Computed values

r²SCAN predicts that Ga2AlAs2Sb(010) surface in Cm (8.4 Å film) has a valence band maximum below the vacuum level of 5.2 eV.
SevenNet-l3i5 (machine-learned potential) gives ordered Mg0.75Zn0.25Se0.25S0.75 in Pm-3m (remark: doubtful: the cell and its end members may not have kept one structure) an alloy formation enthalpy from the Pm-3m parent compounds Mg3ZnS4 and Mg3ZnSe4 of 28.80 meV/atom.
PBE gives the (100) surface of Ba3SrBi2 in Immm (5.3 Å film) a surface energy σ of 0.3 J/m².
PBE gives the (100) surface of TiIrO4 in Cmmm (12.8 Å film) an electron work function of 5.8 eV.
SevenNet-l3i5 (machine-learned potential) predicts that a neutral O interstitial in ZrO2 in P42/nmc (24-atom cell, O-rich) has a formation enthalpy of 1.7 eV.
LDA gives NiZnSe2(11-20) surface in R-3m (5.4 Å film) an electron work function of 5.0 eV.
LDA predicts that FeNiB2 in Pmn21 (remark: doubtful: it includes the strain energy of another functional's geometry) has a ΔHf of -0.4 eV per atom.
PBE gives N substituting for O (6-fold site) in Sr2GaTaO6 in I4/m (1 in 24) a substitutional energy of 5.3 eV.
r²SCAN predicts that the (110) surface of PdNiGeSi in Pmm2 (9.3 Å film) has an electron work function of 4.8 eV.
HSE03 gives ordered Sn0.5Ge0.5S in Cm a calculated electronic band gap of 0.4 eV.
PBE gives zinc-blende InSb in F-43m (remark: doubtful) an arithmetic mean of the Voigt and Reuss shear moduli of 13.77 GPa, a VRH-averaged elastic modulus E of 36.76 GPa, a C11 of 50.73 GPa, a C12 of 30.31 GPa, a C44 of 16.82 GPa and a Poisson's ratio from the Hill-averaged bulk and shear moduli of 0.335. As measured, it has a shear modulus of 23 GPa (isotropic average), a Young's modulus of 61.9 GPa (zincblende, isotropic polycrystal average), a C11 of 67.2 GPa (zincblende, 298 K), a C12 of 36.5 GPa (single crystal, 298 K, adiabatic), a C44 of 31 GPa and a Poisson's ratio of 0.27 (sphalerite).
PBE predicts that Rb2SnBr5Cl in I4mm has an effective mass of electrons of 0.41 m_0.
LDA predicts that ordered Ge0.5Si0.5O2(110) surface in C222_1 (10.0 Å film) (remark: doubtful: it includes the strain energy of another functional's geometry) has a surface energy σ of 1.0 J/m².
SCAN predicts that Hf incorporated on the Ca sublattice in CaB6 in Pm-3m (1 in 8) (remark: doubtful: the moment doesn't fit the electron count, so bands are partly filled on this k-mesh) has a calculated occupied-unoccupied gap of 0.000 eV.
PET-MAD-S 1.6 (machine-learned potential) gives ordered Sc0.6Al0.4N in C2/m an arithmetic mean of the Voigt and Reuss shear moduli of 172.9 GPa and a VRH-averaged elastic modulus E of 408.1 GPa.
HSE06 predicts that a 2D sheet of MnZnBr4 in P2/m (2 layers) has a calculated electronic band gap of 3.7 eV.